Simulation summary

crystal & symmetry & method & result \\
\hline
ScIn2CrS6 & R3 & DFT (r2SCAN) & hole effective mass in the ab plane 2.6 m_0; hole effective mass along the c axis 2.2 m_0 \\
Br8 Fe2 Tl1 & C2/m & r2SCAN+U+rVV10 & hole effective mass mh* at 6° from [001] 1.5 m_0; hole effective mass at 6° from the normal to the bc plane 5.9 m_0; effective mass of holes in the b direction 6.9 m_0 \\
Cs2Li2FeO4 & P-1 & r2SCAN+U & hole effective mass along a direction 5° from [01−1] 12 m_0; hole effective mass along a direction 24° from [011] 37 m_0 \\
Ba1 H1 O2 Sc1 & P3221 & DFT (r2SCAN) & hole effective mass in the ab plane 2.0 m_0; hole effective mass along the c axis 1.4 m_0 \\
CsRb2KCl4 & P2/m & r2SCAN+rVV10 & effective mass of holes in the b direction 3.1 m_0; hole effective mass along a direction 4° from [101] 3.3 m_0; hole effective mass along a direction 3° from [10−1] 6.4 m_0 \\
Cl6 Hf1 Li1 Tl1 & P-31c & r2SCAN+rVV10 & hole effective mass in the ab plane 0.98 m_0; hole effective mass along the c axis 0.59 m_0 \\
Ba1 Ga4 O7 & C2/c & DFT (r2SCAN) & hole effective mass along the c axis 0.84 m_0 \\
Rb2Mo3O10 & C2/c & DFT (r2SCAN) & hole effective mass mh* at 2° from [001] 4.3 m_0; effective mass of holes in the b direction 16 m_0 \\